DFT results

Compound & Symmetry & Method & Remark & ΔE$_{f}$ [eV atom⁻¹] & experimental value \\
\hline
Mn$_{3}$SeO$_{6}$ & R3, #146 & r2SCAN+rVV10 & doubtful: it includes the strain energy of another functional's geometry & -1.61 & - \\
Pb4HgSnSe6 & P-3m1 & LDA+SOC & doubtful: it includes the strain energy of another functional's geometry & -0.34 & - \\
Bi5SbSe2Te7 & P3m1 & DFT-LDA & doubtful: it includes the strain energy of another functional's geometry & -0.21 & - \\
ordered Sn$_{0.2}$Si$_{0.8}$C & P3m1, #156 & optB88-vdW & doubtful: it includes the strain energy of another functional's geometry & 0.04 & - \\
SnAs$_{2}$Se$_{4}$ & I-4m2, #119 & r²SCAN & - & -0.05 & - \\
B1 RbCl & - & r²SCAN & - & -2.21 & formation enthalpy -105 kcal/mol (293 K) \\
ordered Hf$_{0.25}$Zr$_{0.75}$O$_{2}$ & P2, #3 & MACE-MPA-0 (machine-learned potential) & - & -3.55 & - \\
In$_{2}$GaNAs$_{2}$ & Cm, #8 & GGA-PBE & doubtful: it includes the strain energy of another functional's geometry & -0.09 & - \\
AuBiNF & P3m1, #156 & rev-vdW-DF2 & - & -0.01 & - \\
WSn$_{3}$S$_{7}$Se & P3m1, #156 & DFT-LDA & doubtful: it includes the strain energy of another functional's geometry & -0.44 & - \\
CaCo$_{2}$Ge$_{2}$ & I4/mmm, #139 & GGA-PBE & - & -0.45 & - \\
TaTi$_{2}$CN$_{2}$ & P3m1, #156 & GGA-PBE & - & -0.96 & - \\